CaIn2P2 (space group No. 194)
functional: GGA-PBEsol
formation energy: -0.61 eV atom⁻¹

Al4PAs2Sb (space group No. 25)
functional: DFT-LDA
remark: doubtful: it includes the strain energy of another functional's geometry
formation energy: -0.40 eV atom⁻¹

WTiSSe3 (space group No. 156)
functional: r2SCAN+D3(BJ)
formation energy: -0.95 eV atom⁻¹

FeMn2Ti2O8 (space group Cmce)
functional: PBE+U
formation energy: -2.58 eV atom⁻¹

InGaPAs (space group Cm)
functional: WC
remark: doubtful: it includes the strain energy of another functional's geometry
formation energy: -0.26 eV atom⁻¹

cubic perovskite barium metagermanate (space group No. 221), initialized in the C2/m phase
functional: r²SCAN
formation energy: -2.36 eV atom⁻¹

Mg2CdWTe6 (space group No. 225)
functional: GGA-PBE
remark: doubtful: it includes the strain energy of another functional's geometry
formation energy: 0.40 eV atom⁻¹

MgTb4Co (space group No. 216)
functional: GGA-PBE
formation energy: -0.14 eV atom⁻¹

gamma-molybdenum monocarbide (space group No. 187)
functional: MACE-MPA-0 (machine-learned potential)
formation energy: -0.08 eV atom⁻¹
observed: formation enthalpy -8.4 kJ/mol (simple hexagonal, 298 K)

LuBiTi2O6 (space group No. 123)
functional: MACE-MPA-0 (machine-learned potential)
formation energy: -2.64 eV atom⁻¹

talmessite (Ca2MgH4As2O10)
functional: GGA-PBEsol
formation energy: -1.95 eV atom⁻¹

Ca2Pb3Sn3 (space group P-4m2)
functional: GGA-PBEsol
formation energy: -0.41 eV atom⁻¹

HfWO5 (space group No. 107)
functional: DFT-LDA
formation energy: -2.88 eV atom⁻¹

Pb2SnCd2Te5 (space group R3m)
functional: PET-MAD-S 1.6 (machine-learned potential)
formation energy: -0.43 eV atom⁻¹

Bi2Sb2STe5 (space group Pm)
functional: PET-MAD-S 1.6+D3(BJ) (machine-learned potential)
formation energy: -0.23 eV atom⁻¹

NbPt2Si3 (space group No. 26)
functional: DFT-LDA
formation energy: -0.73 eV atom⁻¹

HfTi2VO8 (space group Imm2)
functional: r2SCAN+rVV10
remark: doubtful: it includes the strain energy of another functional's geometry
formation energy: -3.34 eV atom⁻¹

Li2TlAl (space group Fm-3m)
functional: GGA-PBE
formation energy: -0.13 eV atom⁻¹

CuScSe2 (space group I-42d)
functional: GGA-PBE
formation energy: -0.98 eV atom⁻¹

InAlAsSb (space group No. 160)
functional: SevenNet-0 (machine-learned potential)
formation energy: -0.25 eV atom⁻¹

Co7GeSi (space group No. 156)
functional: r2SCAN+rVV10
remark: doubtful: it includes the strain energy of another functional's geometry
formation energy: -0.13 eV atom⁻¹

BGaAlP3 (space group No. 44)
functional: PET-MAD-S 1.6 (machine-learned potential)
formation energy: -0.37 eV atom⁻¹

Mo2Ni3Ag3 (space group No. 6)
functional: GGA-PBEsol
formation energy: 0.37 eV atom⁻¹

InGa2SbAs2 (space group No. 156)
functional: GGA-PBEsol
formation energy: -0.18 eV atom⁻¹

NiAgCu4 (space group No. 166)
functional: MACE-MPA-0 (machine-learned potential)
formation energy: 0.45 eV atom⁻¹

MgCd3S3Se (space group No. 6)
functional: PET-MAD-S 1.6 (machine-learned potential)
formation energy: -1.01 eV atom⁻¹

Sn2Pt2S7Se (space group No. 156)
functional: PET-OMAD-S+D3(BJ) (machine-learned potential)
remark: doubtful: it relaxed to a cell whose proportions differ from the given one's by over 8%
formation energy: -0.53 eV atom⁻¹

RhCo2 (space group C2/m)
functional: MACE-MPA-0 (machine-learned potential)
formation energy: 0.07 eV atom⁻¹

LiGdO2 (space group No. 62)
functional: PBE+U
formation energy: -3.21 eV atom⁻¹

Ge2Ga2Te5 (space group No. 164)
functional: optB88-vdW
remark: doubtful: it includes the strain energy of another functional's geometry
formation energy: -0.15 eV atom⁻¹

InGa2N3 (space group No. 44)
functional: PET-OMAD-S (machine-learned potential)
formation energy: -0.38 eV atom⁻¹

ordered Sc0.6In0.4N (space group No. 139)
functional: LAK
remark: doubtful: it includes the strain energy of another functional's geometry
formation energy: -1.23 eV atom⁻¹